Calculated properties

Task: estimate the r2SCAN+rVV10 result for t-phase HfO2 (space group P42/nmc) with 6.25 cation% Y and 6.25 cation% Ta (epitaxial constraint: polar phase (001), biaxial strain -2%, orientation of lowest energy for this phase, 1 SQS, Hf28Y2Ta2O64) (remark: not checked against measurements; the tetragonal cell is distorted, and is tetragonal only on average).
Answer: smallest pseudocubic lattice constant 4.929 angstrom, intermediate axis length of the pseudocubic unit cell 5.134 angstrom and largest pseudocubic lattice parameter 5.262 angstrom

Task: estimate the r2SCAN-D4//ωB97X-D3(BJ) result for gaseous SiH(NHtBu) (name: (tert-butylamido)hydridosilicon) (remark: not checked against measurements; more diffuse functions might bind the anion more; the ion is at best metastable).
Answer: electron affinity (adiabatic) 0.20 eV and anion VDE 0.38 eV

Task: estimate the LAK ΔSCF on r2SCAN geometries result for a Zn atom (neighbours O at 1.93, 1.96, 1.96 and 2.06 Å; nearest metal Zn at 2.63 Å; 2.61 Å from the defect) at interstitial H (charge +1; as a hydroxyl; nearest metals Zn at 2.4 Å, Zn at 2.5 Å, Zn at 2.6 Å, In at 2.7 Å and Zn at 2.8 Å) in amorphous ternary oxide containing indium and zinc in a mole ratio of 1 to 3 (remark: not checked against measurements; a learned potential made the glass; includes a lasting rearrangement of the glass; without the cell's charged background, about 0.2 eV higher per unit of positive charge).
Answer: EB(Zn 2p) − ⟨EB(Zn 2p, defect-free film)⟩ -0.37 eV

Task: estimate the CCSD(T)//ωB97X-D3(BJ) result for e + Al(NH3) → NH3+ + Al- + e (ion-pair production, gas phase) (remark: not checked against measurements; a structure keeps a stray imaginary mode).
Answer: 0 K thermochemical threshold energy 10.19 eV

Q: What does r2SCAN+rVV10 give for a freestanding Ga2O3 membrane with (001) faces and 6 cation layers, taken from the β polymorph (C2/m) (indexed on a 12.2 × 3.0 × 5.8 Å cell, 2×1 cell, with 1 × (O replaced by 2 Cl) on each face per 37 Å² cell) (remark: not checked against measurements; the k-mesh can miss a band edge)?
A: The ionisation potential averaged over the two faces is 6.92 eV, the electron affinity referenced to the mean vacuum level of the two surfaces is 4.74 eV and the theoretical band gap (counting any surface states) is 2.2 eV.

Task: estimate the rev-vdW-DF2 result for Al(Me-amd) adsorbed on Ru(10-11) (Me-amd: N,N'-dimethylacetamidinate).
Answer: Bader charge on the adsorbate (net) 0.59 e, work function change upon adsorption at one adsorbate per 0.93 nm² -1.29 eV and highest harmonic wavenumber of the adsorbate 3026 cm^-1

Task: estimate the r2SCAN+rVV10 result for the reaction W(CO)6 → W(CO)5* + CO at a full inhibitor layer of (dimethylamino)trimethylsilane (bound by SiMe3(NMe2) + H* → SiC3H9* + C2H7N; 2.8 per nm²) on amorphous SiO2 with 4.1 OH per 100 Å² of surface (1.45 nm² surface unit cell) (remark: an unconfirmed saddle; one patch of a glass that a learned potential made; the slab has a lower form).
Answer: transition-state Bader charge of the reacting O atom -1.68 e, transition-state Bader charge of the reacting W atom 1.56 e and transition-state Bader charge of the reacting C atom 1.20 e

Q: What does r2SCAN+rVV10 give for the Pt(111)/w-Al0.67Sc0.33N(0001)/Pt(111) capacitor in short circuit (thickness 16 cation planes, cation-ordered alloy (zigzag chains of the less abundant cation), fcc-Pt strained in plane to the ferroelectric, atomically sharp interfaces, monodomain) (remark: not checked against measurements)?
A: The internal electric field along the film normal (positive along the polarization) is 0.9 MV/cm.